Relaxed structures from a DFT study of Al on Zn's site near the interface of amorphous Al2O3 on amorphous InGaZn4O7

They can include metastable forms and reference structures, such as a clean host or a free molecule. Learned potentials proposed many of the starting structures, and made any amorphous part.

A periodic cell (Al53Ga11In11O155Zn43, charge +1), relaxed in r2SCAN:
273
Lattice="11 0 0 0 11 0 0 0 25.5228" pbc="T T T"
Zn 3.592 4.466 0.013
Al 3.603 1.362 0.054
Zn 0.527 1.334 0.188
O 5.551 3.979 0.207
O 8.493 7.724 0.173
Al 10.65 4.585 0.361
Zn 2.176 7.012 0.407
Zn 10.448 7.907 0.366
Zn 5.035 8.661 0.357
Ga 6.615 0.468 0.522
O 6.942 9.687 0.601
In 7.463 5.746 0.672
O 3.165 8.868 0.804
O 5.777 7.141 1.447
Zn 8.615 2.223 1.462
O 3.108 5.731 1.477
O 3.963 1.87 1.714
O 10.432 1.525 1.846
O 6.842 1.312 2.139
O 7.769 3.871 2.103
O 0.897 7.581 2.127
In 7.747 8.417 2.11
O 10.856 4.479 2.152
In 5.704 3.171 2.287
Al 4.452 6.464 2.403
O 8.393 6.479 2.523
Zn 1.343 5.695 2.605
Zn 2.377 8.893 2.644
Zn 10.748 10.857 2.792
O 9.563 9.309 2.932
Ga 3.057 0.945 3.06
O 1.691 10.658 3.059
Zn 0.331 2.756 3.168
O 4.939 5.018 3.277
O 3.873 7.742 3.541
In 8.933 4.792 3.635
Zn 10.586 7.746 3.616
O 6.966 9.541 3.639
Zn 6.291 0.564 3.844
O 2.166 2.43 3.794
O 4.401 10.944 3.816
O 5.406 2.575 4.372
O 2 5.437 4.436
Zn 5.323 8.875 4.471
Ga 8.655 10.008 4.581
O 10.213 3.346 4.716
In 3.433 3.789 4.741
O 10.282 0.145 4.776
Zn 5.791 5.74 4.881
O 9.986 6.287 4.936
O 1.002 8.367 4.901
Zn 2.649 7.255 5.097
O 7.659 0.431 5.317
O 7.602 4.998 5.316
Zn 1.008 10.323 5.28
O 6.394 7.386 5.591
Zn 4.308 0.483 5.699
In 0.397 4.813 5.732
O 8.984 8.614 5.733
Zn 9.46 1.578 5.9
Ga 8.171 6.86 5.906
O 4.668 4.682 6.101
O 2.465 0.244 6.185
In 6.465 3.221 6.192
O 5.103 9.74 6.186
O 1.889 3.582 6.636
In 10.768 7.946 6.661
O 3.31 7.73 6.828
Zn 6.675 10.808 6.911
O 5.406 1.45 7.01
Zn 1.569 1.653 7.046
O 8.209 2.428 7.137
Zn 5.418 8.18 7.294
O 0.617 6.147 7.399
O 0.784 9.546 7.429
Zn 2.843 9.592 7.419
O 10.739 1.504 7.567
O 8.834 6.927 7.71
Zn 4.712 5.115 7.997
O 6.27 4.023 8.208
Zn 2.396 6.784 8.214
O 6.793 9.591 8.408
Zn 9.733 2.872 8.533
Ga 2.011 3.843 8.514
O 5.634 6.749 8.547
Zn 4.271 1.188 8.575
Zn 0.074 10.874 8.64
Zn 7.032 2.348 8.803
O 2.595 2.124 8.877
Zn 7.315 5.614 8.877
Zn 10.271 5.722 8.941
O 3.889 10.297 8.908
O 3.141 5.135 9.126
In 8.395 8.511 9.195
O 8.814 4.472 9.321
O 0.423 4.016 9.392
O 9.552 10.164 9.681
O 2.338 7.77 9.806
O 5.721 1.39 9.927
O 8.598 2.05 10.068
Zn 5.722 10.223 10.069
O 10.43 7.171 10.219
O 1.195 10.989 10.245
O 7.553 7.062 10.42
Zn 5.549 7.274 10.41
In 2.869 9.619 10.684
Ga 8.586 0.38 10.821
In 2.168 1.712 10.983
Ga 1.078 7.284 11.027
Ga 8.445 3.685 11.106
Zn 3.476 5.118 11.241
O 4.781 8.839 11.239
O 6.62 3.918 11.321
O 7.222 10.321 11.314
Ga 5.429 2.483 11.378
Zn 0.431 4.409 11.364
Zn 10.819 10.017 11.416
O 3.725 3.196 11.487
Zn 8.994 6.95 11.749
O 3.514 0.323 11.799
O 9.627 4.95 11.823
O 4.953 6.145 11.949
O 1.709 5.793 12.017
O 1.211 8.823 12.028
O 9.79 0.437 12.193
O 0.735 2.676 12.15
O 9.418 8.656 12.633
Zn 6.483 5.304 12.769
O 8.459 2.653 12.868
Zn 4.747 7.851 12.987
Zn 7.758 9.585 13.023
O 5.655 1.629 13.107
Ga 10.193 2.004 13.136
Al 4.141 0.539 13.406
O 8.014 6.237 13.601
Zn 0.027 8.59 13.68
Zn 9.678 5.282 13.786
O 3.016 7.541 13.868
Al 2.004 6.086 14.02
Ga 7.119 2.429 14.105
Zn 1.581 2.693 14.146
Zn 4.315 3.277 14.057
O 6.356 8.328 14.099
O 2.722 4.44 14.211
O 0.217 6.673 14.21
O 3.207 1.675 14.268
O 6.186 4.079 14.326
O 4.238 9.988 14.323
O 0.22 1.247 14.406
O 10.517 3.72 14.386
O 7.217 10.648 14.594
O 1.243 9.625 14.828
Al 2.866 8.926 14.937
Al 7.585 7.314 14.967
Al 5.797 9.768 15.247
Al 0.371 10.999 15.549
O 7.799 1.901 15.756
O 9.065 7.821 15.836
Al 8.132 0.193 15.97
O 4.342 5.706 16.002
O 1.812 6.023 15.975
Al 0.168 6.724 16.043
O 9.714 10.425 15.953
O 4.58 3.257 16.146
Al 10.745 3.772 16.109
Al 2.954 4.451 16.135
Al 5.891 4.784 16.053
O 1.486 3.263 16.25
O 6.828 6.379 16.23
O 5.322 0.169 16.544
O 10.094 5.418 16.578
O 3.189 8.424 16.588
O 6.378 8.911 16.696
O 7.384 4.157 16.984
Al 9.731 8.972 16.973
O 0.908 0.532 17.057
Al 4.825 1.792 17.096
O 0.332 8.2 17.07
O 9.843 2.86 17.249
Al 3.502 6.508 17.401
Al 1.604 2.003 17.523
Al 7.947 2.533 17.528
Al 8.533 5.381 17.532
O 7.731 0.038 17.722
Al 6.415 7.468 17.794
Al 1.923 8.666 17.825
O 3.274 1.548 17.938
O 3.054 4.741 17.923
Al 6.073 10.258 17.968
O 6.147 2.34 18.205
O 5.017 6.564 18.431
O 7.775 6.612 18.573
O 2.415 7.211 18.631
O 9.468 9.439 18.675
O 2.206 10.044 18.849
O 1.081 2.945 18.924
O 8.767 1.916 19.113
Al 10.184 3.083 19.108
O 9.166 4.589 19.092
O 5.968 8.834 19.075
Al 8.928 0.153 19.244
O 5.073 0.141 19.317
Al 3.313 0.358 19.251
Al 2.486 4.189 19.468
Al 5.721 3.105 19.718
O 3.918 3.118 20.109
O 6.439 4.698 20.062
O 1.126 5.296 20.083
Al 5.177 5.94 20.075
Al 9.989 8.513 20.074
Al 8.175 5.628 20.151
O 0.715 8.416 20.17
O 10.663 0.261 20.275
Al 2.012 6.97 20.339
Al 1.172 10.152 20.428
O 9.323 7.001 20.483
O 3.558 5.593 20.648
Al 5.02 8.659 20.566
O 7.742 10.812 20.565
O 2.438 0.434 20.802
Al 6.087 0.353 20.841
O 10.521 3.038 20.958
O 3.292 8.35 20.991
O 5.881 2.072 21.15
O 5.833 7.17 21.188
Al 0.561 4.368 21.441
Al 10.727 1.436 21.684
O 9.513 9.196 21.667
O 5.278 10.005 21.66
Al 4.236 2.64 21.849
O 8.361 5.543 22.037
O 2.178 3.777 22.084
O 1.814 6.646 22.156
Al 9.011 7.294 22.204
Al 8.378 10.485 22.239
O 0.934 10.084 22.381
O 9.223 1.123 22.549
Al 3.27 5.349 22.512
Al 2.333 0.332 22.593
O 3.937 1.169 22.801
O 4.698 4.087 22.832
Al 2.955 8.082 22.76
O 6.819 0.324 23.021
O 1.052 1.629 22.963
O 10.783 4.823 22.99
O 7.608 7.946 22.996
Al 5.95 7.227 23.07
O 4.19 6.837 23.174
O 10.408 7.499 23.316
O 7.544 3.373 23.422
Al 8.949 4.581 23.354
Al 10.587 9.326 23.372
Al 5.05 10.585 23.384
O 3.241 9.857 23.502
Al 7.888 1.65 23.578
Al 0.806 6.367 23.672
Al 1.638 3.275 23.803
O 8.931 9.941 23.919
Al 6.038 4.226 23.988
O 2.274 5.117 24.129
O 5.73 8.871 24.091
O 6.517 5.893 24.202
O 1.915 7.881 24.241
Al 7.657 8.878 24.551
O 3.022 2.781 24.809
Al 2.092 9.59 25.015
O 5.024 0.412 25.097
O 0.38 3.172 25.129
O 9.048 4.744 25.141
O 0.266 9.55 25.104
O 7.995 1.447 25.306
O 2.156 0.34 25.511
O 0.329 6.157 25.46

A periodic cell (Al53Ga11In11O155Zn43, charge +1), relaxed in HSE06:
273
Lattice="11 0 0 0 11 0 0 0 25.5228" pbc="T T T"
Al 3.597 1.361 0.029
O 8.421 7.712 0.124
Zn 10.339 7.885 0.079
Zn 0.527 1.356 0.169
O 5.581 4.005 0.195
Al 10.652 4.597 0.349
Zn 5.029 8.649 0.343
Ga 6.605 0.465 0.502
Zn 2.114 7.073 0.478
O 6.933 9.687 0.582
In 7.427 5.726 0.652
O 3.166 8.904 0.786
O 3.124 5.736 1.444
O 5.766 7.132 1.419
Zn 8.615 2.2 1.453
O 3.972 1.867 1.687
O 10.444 1.514 1.835
O 6.832 1.303 2.118
O 7.785 3.848 2.108
O 10.882 4.48 2.13
In 7.774 8.409 2.074
O 1.029 7.54 2.207
In 5.722 3.166 2.276
Al 4.455 6.457 2.385
O 8.344 6.456 2.479
Zn 1.397 5.647 2.616
Zn 2.439 8.915 2.651
Zn 10.764 10.844 2.781
O 9.579 9.287 2.918
Ga 3.07 0.961 3.045
O 1.712 10.669 3.054
Zn 0.332 2.76 3.158
O 4.942 5.008 3.251
O 3.911 7.73 3.545
In 8.939 4.803 3.614
Zn 10.648 7.754 3.589
O 6.994 9.524 3.601
Zn 6.294 0.562 3.835
O 2.189 2.449 3.776
O 4.404 10.976 3.82
O 5.436 2.599 4.354
O 2.031 5.421 4.459
Zn 5.39 8.829 4.468
Ga 8.663 9.983 4.561
O 10.225 3.368 4.697
In 3.458 3.785 4.725
O 10.278 0.13 4.76
Zn 5.814 5.702 4.86
O 10.005 6.283 4.901
O 1.009 8.37 4.93
Zn 2.661 7.264 5.092
O 7.669 0.403 5.3
O 7.627 4.994 5.305
Zn 0.999 10.321 5.28
O 6.396 7.354 5.585
Zn 4.271 0.417 5.715
In 0.409 4.814 5.715
O 8.983 8.593 5.719
Zn 9.443 1.548 5.905
Ga 8.173 6.846 5.892
O 4.678 4.663 6.089
O 2.433 0.224 6.22
In 6.454 3.2 6.194
O 5.138 9.717 6.16
In 10.758 7.929 6.642
O 1.864 3.579 6.653
O 3.292 7.733 6.844
Zn 6.663 10.813 6.9
O 5.376 1.44 6.992
Zn 1.554 1.659 7.064
O 8.182 2.401 7.134
Zn 5.387 8.168 7.287
O 0.593 6.139 7.386
O 0.735 9.513 7.457
Zn 2.771 9.573 7.469
O 10.719 1.485 7.574
O 8.82 6.931 7.702
Zn 4.716 5.12 7.986
O 6.273 4.027 8.19
Zn 2.369 6.777 8.224
O 6.785 9.617 8.421
Zn 9.715 2.854 8.541
Ga 2.001 3.839 8.524
O 5.638 6.749 8.549
Zn 4.259 1.18 8.574
Zn 0.047 10.857 8.657
Zn 7.019 2.364 8.82
O 2.582 2.123 8.892
Zn 7.324 5.616 8.861
O 3.867 10.293 8.913
Zn 10.273 5.714 8.956
O 3.14 5.13 9.11
In 8.365 8.514 9.158
O 8.809 4.462 9.329
O 0.421 4.018 9.406
O 9.524 10.14 9.694
O 2.337 7.774 9.814
O 5.703 1.399 9.93
O 8.584 2.044 10.079
Zn 5.721 10.234 10.088
O 10.459 7.136 10.25
O 1.193 10.978 10.251
O 7.566 7.082 10.407
Zn 5.559 7.271 10.416
In 2.867 9.618 10.691
Ga 8.583 0.375 10.831
In 2.16 1.699 10.99
Ga 1.101 7.275 11.048
Ga 8.441 3.677 11.116
O 4.774 8.837 11.235
O 6.62 3.896 11.345
Zn 3.484 5.106 11.256
Ga 5.418 2.471 11.393
Zn 0.425 4.405 11.384
Zn 10.81 9.99 11.412
O 7.204 10.361 11.351
O 3.718 3.183 11.482
Zn 9.003 6.958 11.739
O 3.501 0.318 11.812
O 9.615 4.937 11.839
O 1.72 5.785 12.034
O 4.962 6.144 11.954
O 1.218 8.818 12.036
O 9.805 0.436 12.178
O 0.737 2.664 12.155
O 9.427 8.658 12.644
Zn 6.483 5.292 12.787
O 8.465 2.638 12.888
Zn 4.742 7.856 12.988
Zn 7.765 9.587 13.033
O 5.642 1.633 13.126
Ga 10.197 1.987 13.134
Al 4.128 0.54 13.416
O 8.01 6.242 13.613
Zn 0.04 8.583 13.694
Zn 9.678 5.288 13.799
O 3.017 7.546 13.886
Al 2.017 6.086 14.045
Ga 7.12 2.421 14.118
Zn 4.312 3.264 14.092
O 6.355 8.336 14.103
Zn 1.569 2.698 14.162
O 2.725 4.442 14.234
O 0.233 6.672 14.236
O 3.194 1.674 14.271
O 6.187 4.067 14.344
O 4.235 9.994 14.337
O 0.204 1.251 14.426
O 10.532 3.732 14.399
O 7.221 10.65 14.61
O 1.245 9.636 14.848
Al 7.574 7.318 14.976
Al 2.863 8.932 14.952
Al 5.799 9.771 15.25
Al 0.369 0.008 15.569
O 7.797 1.897 15.773
O 9.043 7.832 15.848
Al 8.127 0.19 15.989
O 4.342 5.696 16.013
O 1.829 6.027 16
O 9.714 10.431 15.97
Al 10.751 3.782 16.118
Al 5.891 4.782 16.063
Al 0.187 6.719 16.063
O 4.583 3.252 16.166
Al 2.96 4.446 16.152
O 6.814 6.38 16.233
O 1.487 3.272 16.266
O 5.327 0.173 16.552
O 10.099 5.428 16.589
O 3.18 8.422 16.598
O 6.363 8.909 16.698
O 7.387 4.165 16.987
Al 9.726 8.972 16.974
O 0.904 0.552 17.07
Al 4.832 1.789 17.116
O 0.326 8.199 17.075
O 9.841 2.885 17.258
Al 3.49 6.505 17.398
Al 1.605 2.016 17.538
Al 7.952 2.545 17.531
Al 8.538 5.379 17.542
O 7.729 0.023 17.733
Al 6.408 7.465 17.792
Al 1.916 8.661 17.831
O 3.275 1.549 17.943
O 3.056 4.74 17.935
Al 6.072 10.252 17.967
O 6.155 2.347 18.214
O 5.006 6.57 18.429
O 7.768 6.608 18.572
O 2.407 7.207 18.632
O 9.472 9.44 18.675
O 2.204 10.043 18.843
O 1.079 2.956 18.935
O 8.773 1.912 19.1
Al 10.182 3.087 19.11
O 9.16 4.592 19.104
O 5.964 8.833 19.073
Al 8.928 0.151 19.239
Al 3.312 0.352 19.244
O 5.071 0.141 19.309
Al 2.487 4.197 19.481
Al 5.722 3.111 19.722
O 3.924 3.126 20.11
O 6.433 4.704 20.063
O 1.125 5.302 20.088
Al 5.169 5.942 20.065
Al 9.993 8.519 20.07
Al 8.167 5.638 20.151
O 0.717 8.424 20.164
O 10.659 0.265 20.264
Al 2.015 6.972 20.338
Al 1.168 10.162 20.413
O 9.311 7.018 20.482
O 3.553 5.592 20.643
Al 5.018 8.658 20.558
O 7.741 10.811 20.561
O 2.435 0.44 20.786
Al 6.085 0.352 20.829
O 10.515 3.038 20.959
O 3.295 8.345 20.988
O 5.878 2.069 21.145
O 5.826 7.169 21.174
Al 0.558 4.366 21.436
O 5.274 10.008 21.647
Al 10.728 1.433 21.675
O 9.525 9.205 21.665
Al 4.235 2.638 21.841
O 8.368 5.552 22.034
O 2.177 3.777 22.067
O 1.815 6.656 22.149
Al 9.007 7.298 22.201
Al 8.368 10.484 22.23
O 0.93 10.109 22.351
O 9.227 1.112 22.545
Al 3.268 5.345 22.499
Al 2.328 0.34 22.575
O 3.931 1.169 22.789
O 4.697 4.079 22.828
Al 2.963 8.073 22.756
O 1.052 1.638 22.948
O 6.818 0.323 23.008
O 10.781 4.837 22.979
Al 5.948 7.221 23.044
O 7.594 7.965 22.959
O 4.193 6.825 23.158
O 10.407 7.512 23.328
Al 10.584 9.357 23.318
O 7.558 3.371 23.412
Al 8.952 4.59 23.35
Al 5.038 10.588 23.366
O 3.23 9.857 23.479
Al 7.891 1.646 23.566
Al 0.837 6.359 23.668
Al 1.643 3.283 23.789
O 8.919 9.932 23.906
Al 6.048 4.227 23.966
O 2.267 5.111 24.105
O 5.716 8.87 24.069
O 6.526 5.891 24.165
O 1.932 7.87 24.243
Al 7.611 8.893 24.517
O 3.021 2.79 24.803
O 0.263 9.552 25.046
Al 2.09 9.594 24.988
O 5.019 0.416 25.073
O 0.378 3.189 25.107
O 9.047 4.761 25.133
O 7.985 1.442 25.29
O 0.321 6.174 25.449
O 2.146 0.347 25.477
Zn 3.602 4.483 25.512

A periodic cell (Al53Ga11In11O155Zn43, charge +1), relaxed in HSE06:
273
Lattice="11 0 0 0 11 0 0 0 25.5228" pbc="T T T"
O 2.175 0.295 0.007
Al 3.612 1.315 0.043
Zn 3.588 4.272 0.121
Zn 0.528 1.285 0.187
O 5.534 3.863 0.181
O 8.567 7.757 0.196
Al 10.654 4.565 0.313
Zn 10.613 7.883 0.448
Zn 5.154 8.804 0.422
Ga 6.658 0.501 0.492
O 7.005 9.721 0.593
In 7.544 5.815 0.665
O 3.251 8.804 0.698
O 3.186 5.811 1.321
Zn 8.649 2.244 1.441
O 5.819 7.175 1.431
O 3.962 1.886 1.683
O 10.455 1.531 1.845
O 6.87 1.332 2.11
O 7.796 3.9 2.079
O 10.89 4.489 2.093
O 0.781 7.673 2.146
In 7.813 8.452 2.114
In 5.755 3.185 2.271
Zn 1.365 5.828 2.304
Al 4.47 6.507 2.356
O 8.387 6.499 2.536
Zn 2.35 8.858 2.485
Zn 10.786 10.885 2.835
Ga 3.063 0.951 3.036
O 9.556 9.364 2.974
O 1.732 10.642 2.995
Zn 0.363 2.823 3.13
O 4.92 5.041 3.221
O 3.867 7.768 3.49
In 8.938 4.809 3.627
O 6.969 9.555 3.616
Zn 10.571 7.778 3.664
O 4.424 -0.001 3.809
Zn 6.309 0.597 3.828
O 2.195 2.446 3.771
O 5.457 2.627 4.329
O 1.986 5.471 4.296
Zn 5.328 8.891 4.437
In 3.437 3.859 4.64
Ga 8.654 10.024 4.594
O 10.234 3.401 4.678
O 10.291 0.164 4.801
Zn 5.802 5.731 4.842
O 9.953 6.307 4.948
Zn 2.632 7.277 5.039
O 0.977 8.372 4.951
O 7.66 0.439 5.312
O 7.597 4.999 5.294
Zn 0.981 10.309 5.335
O 6.393 7.383 5.561
Zn 4.27 0.465 5.695
In 0.436 4.87 5.652
O 8.975 8.63 5.749
Zn 9.454 1.59 5.912
Ga 8.167 6.866 5.888
O 4.648 4.687 6.049
O 2.436 0.249 6.203
In 6.449 3.224 6.176
O 5.097 9.737 6.161
O 1.854 3.622 6.622
In 10.745 7.947 6.68
O 3.285 7.73 6.8
Zn 6.639 10.824 6.894
O 5.375 1.464 6.981
Zn 1.551 1.698 7.017
O 8.186 2.439 7.129
Zn 5.387 8.164 7.25
O 0.595 6.15 7.375
Zn 2.816 9.588 7.431
O 0.757 9.533 7.456
O 10.73 1.51 7.576
O 8.809 6.943 7.707
Zn 4.698 5.137 7.95
O 6.254 4.044 8.171
Zn 2.369 6.798 8.201
O 6.771 9.629 8.41
Zn 9.715 2.873 8.538
Ga 1.984 3.863 8.496
O 5.628 6.761 8.533
Zn 4.252 1.204 8.561
Zn 0.059 10.881 8.649
Zn 7.016 2.386 8.805
Zn 7.311 5.627 8.849
O 2.574 2.148 8.871
Zn 10.264 5.719 8.941
O 3.865 10.315 8.908
O 3.132 5.142 9.094
In 8.346 8.53 9.153
O 8.793 4.473 9.33
O 0.412 4.03 9.398
O 9.527 10.147 9.679
O 2.345 7.776 9.805
O 5.702 1.411 9.917
O 8.579 2.051 10.074
Zn 5.71 10.246 10.077
O 10.464 7.135 10.242
O 1.191 10.989 10.25
O 7.557 7.092 10.401
Zn 5.547 7.28 10.401
In 2.862 9.626 10.677
Ga 8.58 0.378 10.818
In 2.165 1.71 10.97
Ga 1.106 7.273 11.035
Ga 8.436 3.681 11.111
Zn 3.485 5.108 11.229
O 4.768 8.845 11.23
O 6.616 3.895 11.348
O 7.203 10.357 11.338
Ga 5.417 2.47 11.388
Zn 0.422 4.407 11.375
Zn 10.806 9.991 11.398
O 3.718 3.186 11.478
Zn 9.003 6.956 11.722
O 3.5 0.324 11.806
O 9.612 4.939 11.834
O 4.958 6.146 11.94
O 1.721 5.783 12.027
O 1.214 8.817 12.024
O 0.737 2.664 12.146
O 9.798 0.431 12.17
O 9.419 8.651 12.639
Zn 6.476 5.295 12.781
O 8.468 2.641 12.889
Zn 4.735 7.854 12.977
Zn 7.756 9.58 13.025
O 5.642 1.628 13.123
Ga 10.199 1.981 13.122
Al 4.125 0.534 13.412
O 8.004 6.233 13.616
Zn 0.038 8.574 13.677
Zn 9.672 5.282 13.793
O 3.015 7.536 13.884
Al 2.014 6.076 14.032
Ga 7.122 2.42 14.114
Zn 1.571 2.694 14.147
Zn 4.315 3.254 14.085
O 6.341 8.319 14.111
O 2.735 4.437 14.231
O 0.232 6.668 14.231
O 3.194 1.667 14.274
O 6.186 4.063 14.342
O 4.228 9.987 14.339
O 0.203 1.247 14.418
O 10.544 3.733 14.391
O 7.215 10.624 14.616
O 1.24 9.623 14.838
Al 7.567 7.306 14.978
Al 2.859 8.92 14.951
Al 5.788 9.753 15.258
Al 0.369 10.998 15.554
O 7.791 1.881 15.771
O 9.027 7.832 15.853
Al 8.123 0.175 15.987
O 4.351 5.689 16.028
O 1.825 6.006 15.993
O 9.716 10.426 15.971
Al 10.757 3.777 16.109
Al 2.961 4.44 16.146
Al 5.894 4.766 16.062
Al 0.19 6.705 16.056
O 4.587 3.241 16.166
O 6.829 6.361 16.248
O 1.493 3.26 16.261
O 5.326 0.158 16.562
O 10.094 5.42 16.583
O 3.175 8.406 16.598
O 6.328 8.884 16.714
O 7.386 4.146 16.985
Al 9.729 8.964 16.971
O 0.921 0.529 17.054
Al 4.838 1.777 17.114
O 0.324 8.182 17.07
O 9.849 2.873 17.244
Al 3.502 6.49 17.414
Al 1.615 1.994 17.519
Al 7.96 2.533 17.525
Al 8.527 5.376 17.528
O 7.727 10.994 17.731
Al 6.408 7.447 17.808
Al 1.911 8.64 17.83
O 3.062 4.724 17.937
O 3.282 1.538 17.952
Al 6.07 10.23 17.979
O 6.157 2.334 18.219
O 5.005 6.564 18.466
O 7.766 6.591 18.584
O 2.404 7.185 18.632
O 9.48 9.425 18.676
O 2.2 10.022 18.842
O 1.084 2.928 18.92
O 8.792 1.888 19.085
Al 10.189 3.074 19.094
O 9.158 4.57 19.088
O 5.989 8.811 19.104
Al 8.927 0.128 19.233
Al 3.313 0.327 19.242
O 5.072 0.115 19.322
Al 2.471 4.152 19.46
Al 5.717 3.109 19.718
O 3.917 3.129 20.128
O 6.431 4.699 20.074
O 1.136 5.271 20.081
Al 8.178 5.612 20.148
Al 5.171 5.937 20.107
Al 9.991 8.496 20.071
O 0.717 8.392 20.157
O 10.671 0.24 20.279
Al 2.012 6.936 20.335
Al 1.173 10.128 20.42
O 9.322 6.987 20.478
Al 5.026 8.649 20.578
O 7.746 10.812 20.559
O 3.558 5.603 20.687
Al 6.092 0.345 20.843
O 2.444 0.407 20.788
O 10.529 3.036 20.944
O 3.29 8.339 20.972
O 5.884 2.067 21.139
O 5.779 7.16 21.264
Al 0.552 4.372 21.446
Al 10.732 1.431 21.657
O 9.503 9.181 21.653
O 5.286 9.996 21.661
Al 4.263 2.632 21.855
O 8.359 5.534 22.028
O 2.153 3.779 22.105
O 1.807 6.625 22.161
Al 9.013 7.284 22.198
Al 8.4 10.496 22.223
O 0.975 10.014 22.358
O 9.23 1.135 22.525
Al 3.244 5.327 22.513
Al 2.349 0.306 22.572
Al 2.872 8.14 22.7
O 3.949 1.158 22.787
O 4.695 4.093 22.834
O 1.058 1.587 22.927
O 6.829 0.333 22.998
O 10.775 4.812 22.991
O 7.627 7.9 23.038
Al 5.947 7.251 23.126
Al 8.944 4.574 23.341
O 4.13 6.897 23.308
O 10.407 7.489 23.292
O 7.534 3.377 23.401
Al 10.604 9.302 23.373
Al 5.07 10.571 23.379
Al 7.895 1.66 23.55
O 3.252 9.855 23.486
Al 0.78 6.369 23.71
Al 1.616 3.221 23.782
O 8.951 9.951 23.889
Al 6.034 4.215 24.005
O 2.332 5.125 24.149
O 5.771 8.891 24.096
O 1.862 7.905 24.193
O 6.467 5.89 24.252
Al 7.72 8.875 24.557
O 2.985 2.708 24.779
Al 2.093 9.557 25.012
O 5.048 0.389 25.096
O 0.363 3.13 25.089
O 9.033 4.726 25.12
O 0.274 9.574 25.083
Zn 3.106 6.853 25.201
O 8.027 1.466 25.273
O 0.335 6.116 25.451
